Simulation summary

compound & symmetry & case & functional & remark & result \\
\hline
orthorhombic GaAl$_4$P$_5$ (gallium aluminum phosphide) & #36 & temperature: 300, grain: 20 & Boltzmann equation in the hybrid HSE06 & - & direction-averaged lattice thermal conductivity κ$_{lat}$ at 300 K from the HSE06 phonon BTE 40.18 W/(m K); avg. phonon linewidth/frequency (300 K, BTE, HSE06) 0.39 %; off-diagonal share of the lattice thermal conductivity at 300 K in an HSE06 BTE calculation 0.76 %; HSE06 mean lattice thermal conductivity κ$_{lat}$ at 300 K including boundary scattering in 20 nm grains 6.5 W/(m K) \\
tetragonal PtSe (platinum selenide) & #131 & temperature: 300 & Boltzmann equation in the hybrid HSE06 & - & direction-averaged lattice thermal conductivity κ$_{lat}$ at 300 K from the HSE06 phonon BTE 48.26 W/(m K); lattice contribution to the thermal conductivity at 300 K, minimized over direction (Boltzmann equation, HSE06 hybrid functional) 43.71 W/(m K); ratio of κ$_L$ along the most conductive direction to that along the least conductive at 300 K (Boltzmann transport, HSE06) 1.16; avg. phonon linewidth/frequency (300 K, BTE, HSE06) 0.28 %; off-diagonal share of the lattice thermal conductivity at 300 K in an HSE06 BTE calculation 0.09 % \\
Sn17Ge2 & P1 & temperature: 300 & Boltzmann equation in the hybrid HSE06 & k-mesh untested & direction-averaged lattice thermal conductivity κ$_{lat}$ at 300 K from the HSE06 phonon BTE 0.73 W/(m K); lattice contribution to the thermal conductivity at 300 K, minimized over direction (Boltzmann equation, HSE06 hybrid functional) 0.63 W/(m K); ratio of κ$_L$ along the most conductive direction to that along the least conductive at 300 K (Boltzmann transport, HSE06) 1.26 \\
orthorhombic Zn$_4$Sn$_3$O$_{10}$ (zinc tin oxide) & #31 & temperature: 300 & Boltzmann equation in the hybrid HSE06 & - & direction-averaged lattice thermal conductivity κ$_{lat}$ at 300 K from the HSE06 phonon BTE 18.59 W/(m K); lattice contribution to the thermal conductivity at 300 K, minimized over direction (Boltzmann equation, HSE06 hybrid functional) 10.10 W/(m K); ratio of κ$_L$ along the most conductive direction to that along the least conductive at 300 K (Boltzmann transport, HSE06) 2.85; avg. phonon linewidth/frequency (300 K, BTE, HSE06) 0.93 %; off-diagonal share of the lattice thermal conductivity at 300 K in an HSE06 BTE calculation 3.41 % \\
monoclinic BaPrS$_4$Sc$_2$Se$_2$Tl & #9 & temperature: 300 & Boltzmann equation in the hybrid HSE06 & - & direction-averaged lattice thermal conductivity κ$_{lat}$ at 300 K from the HSE06 phonon BTE 0.53 W/(m K); lattice contribution to the thermal conductivity at 300 K, minimized over direction (Boltzmann equation, HSE06 hybrid functional) 0.41 W/(m K); ratio of κ$_L$ along the most conductive direction to that along the least conductive at 300 K (Boltzmann transport, HSE06) 1.81; mean fractional phonon linewidth ⟨Γ/ω⟩ at T = 300 K from HSE06 6.1 %; HSE06 coherence fraction κ$_C$/(κ$_P$ + κ$_C$) at 300 K 51 % \\
rhombohedral ThVN$_3$ (thorium vanadium nitride) & #161 & temperature: 300 & Boltzmann equation in the hybrid HSE06 & - & direction-averaged lattice thermal conductivity κ$_{lat}$ at 300 K from the HSE06 phonon BTE 4.56 W/(m K); lattice contribution to the thermal conductivity at 300 K, minimized over direction (Boltzmann equation, HSE06 hybrid functional) 4.54 W/(m K); ratio of κ$_L$ along the most conductive direction to that along the least conductive at 300 K (Boltzmann transport, HSE06) 1.01; avg. phonon linewidth/frequency (300 K, BTE, HSE06) 3.12 %; off-diagonal share of the lattice thermal conductivity at 300 K in an HSE06 BTE calculation 12.55 % \\
FeIrSb5Te & C2/m & temperature: 300, grain: 50 & Boltzmann equation in the hybrid HSE06 & k-mesh untested & direction-averaged lattice thermal conductivity κ$_{lat}$ at 300 K from the HSE06 phonon BTE 13.92 W/(m K); lattice contribution to the thermal conductivity at 300 K, minimized over direction (Boltzmann equation, HSE06 hybrid functional) 13.22 W/(m K); ratio of κ$_L$ along the most conductive direction to that along the least conductive at 300 K (Boltzmann transport, HSE06) 1.11; HSE06 mean lattice thermal conductivity κ$_{lat}$ at 300 K including boundary scattering in 50 nm grains 3.7 W/(m K) \\
orthorhombic Cs-Cu-Sn compound Cs$_3$CuSn$_4$ & #59 & temperature: 300 & Boltzmann equation in the hybrid HSE06 & - & direction-averaged lattice thermal conductivity κ$_{lat}$ at 300 K from the HSE06 phonon BTE 0.37 W/(m K); lattice contribution to the thermal conductivity at 300 K, minimized over direction (Boltzmann equation, HSE06 hybrid functional) 0.22 W/(m K); ratio of κ$_L$ along the most conductive direction to that along the least conductive at 300 K (Boltzmann transport, HSE06) 2.77; avg. phonon linewidth/frequency (300 K, BTE, HSE06) 5.80 %; off-diagonal share of the lattice thermal conductivity at 300 K in an HSE06 BTE calculation 15.42 % \\
orthorhombic BaCu$_2$O$_4$ (barium copper oxide) & #69 & temperature: 300 & Boltzmann equation in the hybrid HSE06 & - & direction-averaged lattice thermal conductivity κ$_{lat}$ at 300 K from the HSE06 phonon BTE 14.43 W/(m K); lattice contribution to the thermal conductivity at 300 K, minimized over direction (Boltzmann equation, HSE06 hybrid functional) 3.54 W/(m K); ratio of κ$_L$ along the most conductive direction to that along the least conductive at 300 K (Boltzmann transport, HSE06) 9.92; avg. phonon linewidth/frequency (300 K, BTE, HSE06) 1.54 %; off-diagonal share of the lattice thermal conductivity at 300 K in an HSE06 BTE calculation 2.52 % \\
ZnTcO3 & R3c & temperature: 300 & Boltzmann equation in the hybrid HSE06 & without scattering by spins & direction-averaged lattice thermal conductivity κ$_{lat}$ at 300 K from the HSE06 phonon BTE 6.12 W/(m K); lattice contribution to the thermal conductivity at 300 K, minimized over direction (Boltzmann equation, HSE06 hybrid functional) 5.59 W/(m K); ratio of κ$_L$ along the most conductive direction to that along the least conductive at 300 K (Boltzmann transport, HSE06) 1.28 \\
Mg3MnO4 & Pm-3m & temperature: 300, grain: 20 & Boltzmann equation in the hybrid HSE06 & without scattering by spins & direction-averaged lattice thermal conductivity κ$_{lat}$ at 300 K from the HSE06 phonon BTE 23.87 W/(m K); lattice contribution to the thermal conductivity at 300 K, minimized over direction (Boltzmann equation, HSE06 hybrid functional) 23.87 W/(m K); ratio of κ$_L$ along the most conductive direction to that along the least conductive at 300 K (Boltzmann transport, HSE06) 1.00; HSE06 mean lattice thermal conductivity κ$_{lat}$ at 300 K including boundary scattering in 20 nm grains 7.5 W/(m K) \\
tetragonal CMnPaSb & #129 & temperature: 300 & Boltzmann equation in the hybrid HSE06 & without scattering by spins, k-mesh untested & direction-averaged lattice thermal conductivity κ$_{lat}$ at 300 K from the HSE06 phonon BTE 6.64 W/(m K); lattice contribution to the thermal conductivity at 300 K, minimized over direction (Boltzmann equation, HSE06 hybrid functional) 1.77 W/(m K); ratio of κ$_L$ along the most conductive direction to that along the least conductive at 300 K (Boltzmann transport, HSE06) 5.11 \\